VMnB4 (P6/mmm) by DFT (r2SCAN) → unscreened Drude plasma energy 4.38 eV, −ε1/ε2 at 633 nm 0.02, solar absorptance of an opaque sample 42 %, light transmittance τv of a 10 nm layer 24 %, hyperbolic spectral bandwidth Δ(ħω) 0.00 eV, ⟨ε2^inter⟩ (800–2500 nm) 38
Zr3Pd2Al7 (R-3m) by DFT (r2SCAN) → density of electronic states at εF 0.27 per eV per atom